[r²SCAN+rVV10 shifted to the HSE06 gap] monoclinic Mg2Sn2As3P (C2): refractive index for 589 nm light polarised parallel to the b-axis = 3.59, n(589 nm) at 13° from c = 3.60, 589 nm refractive index along an indicatrix axis inclined at 14° to a = 3.67
[r²SCAN+rVV10 shifted to the HSE06 gap] triclinic C15H15NO3S (P-1): n(589 nm) at 39° from c = 1.66, refractive index at 589 nm in a direction 32° from the b axis = 1.85, 589 nm refractive index along an indicatrix axis inclined at 30° to a = 1.89
[r²SCAN shifted to the HSE06 gap] monoclinic RbGdBeF6 (P21/m): 589 nm refractive index along an indicatrix axis inclined at 53° to a = 1.44, n(589 nm) at 29° from c = 1.45, refractive index for 589 nm light polarised parallel to the b-axis = 1.45
[r²SCAN+U shifted to the HSE06 gap] monoclinic LiCo2P3O10 (P21/m): RI at 589 nm (along a) = 1.68, RI (λ = 589 nm, ⊥ ab plane) = 1.69, refractive index for 589 nm light polarised parallel to the b-axis = 1.71